Calculated properties

1. CaMg<sub>8</sub>Al<sub>4</sub> in No. 12, neutral O<sub>i</sub> center, 26-atom simulation cell, with respect to the elemental phases: revTPSS (remark: doubtful: it includes the strain energy of another functional's geometry) defect formation energy -4.85 eV
2. CoPdSi<sub>4</sub> in No. 166, neutral Si<sub>Co</sub> center, 24-atom simulation cell, with respect to the elemental phases: DFT-HSE06 (remark: doubtful: it includes the strain energy of another functional's geometry) defect formation energy 3.56 eV